Calculations on the (010) surface of SrMn(SeO3)2 in P21/c (ending in O over half a plane of Se, O and SrO, from the bulk band edges) with r2SCAN+U yield an electron affinity of 2.8 eV. With r2SCAN, we obtain for perovskite PdLaO₃(001) surface (terminated by 2 O over O) a tensile surface stress averaged over directions of 0.9 N/m. Calculations on interstitial Y in Y3Au3Bi4 in I-43d (in the growth that favours it most) with r2SCAN+rVV10 with HSE06 band edges (remark: further charges may be stable) yield a formation energy with Fermi level at valence band top (charge +3) of 3.08 eV and a formation energy with Fermi level at valence band top (charge +2) of 3.68 eV. With r2SCAN+rVV10, we obtain for IrVSe4 in Cm a states at Fermi level with spin-orbit coupling of 0.09 per eV per atom.